orthorhombic Zr3Ti2Si3 in #63, (100) in-plane biaxial strain of -0.5% / r2SCAN / maximum distance from Zr to its first-shell neighbors: 3.063 angstrom
monoclinic ZrTi4Ir in #12, (001) in-plane biaxial strain of +2.25% / r2SCAN / maximum distance from Zr to its first-shell neighbors: 3.287 angstrom / strain perpendicular to the (001) plane: -1.826 %
Zr8Co3Cu in C222, -1% biaxial strain in the (010) plane / r2SCAN / maximum distance from Zr to its first-shell neighbors: 3.474 angstrom / strain perpendicular to the (010) plane: 1.419 %
orthorhombic ZrMoSi in #62 / r2SCAN / maximum distance from Zr to its first-shell neighbors: 3.089 angstrom
HfZr2O in C2, at 12 GPa / r2SCAN / maximum distance from Zr to its first-shell neighbors: 2.240 angstrom / ΔV/V0: -6.829 %
orthorhombic Hf2ZrCo in #36, [100] axis strained uniaxially by -2.4% / r2SCAN / maximum distance from Zr to its first-shell neighbors: 2.559 angstrom / strain averaged over the two transverse directions: 0.815 %
ZrS3 in P21/m, -0.75% uniaxial strain along [001] / HSE06+D3 / maximum distance from Zr to its first-shell neighbors: 2.715 angstrom / strain averaged over the two transverse directions: 0.049 %
Zr2Ta2C3 in C2/m, at 3 GPa / r2SCAN / maximum distance from Zr to its first-shell neighbors: 2.355 angstrom / ΔV/V0: -1.335 %
orthorhombic Zr3AlN in #63, [001] axis strained uniaxially by +3% / r2SCAN / maximum distance from Zr to its first-shell neighbors: 2.364 angstrom / strain averaged over the two transverse directions: -0.755 %
C49 ZrSi2, [100] axis strained uniaxially by +0.75% / r2SCAN / maximum distance from Zr to its first-shell neighbors: 2.987 angstrom / strain averaged over the two transverse directions: -0.201 %
monoclinic HfZrTiSe6 in #8, [100] axis strained uniaxially by +1% / HSE06+D3 / maximum distance from Zr to its first-shell neighbors: 2.703 angstrom / strain averaged over the two transverse directions: -0.170 %
PbZrO3 in Amm2, +0.75% uniaxial strain along [001] / HSE06 / maximum distance from Zr to its first-shell neighbors: 2.230 angstrom / strain averaged over the two transverse directions: -0.175 %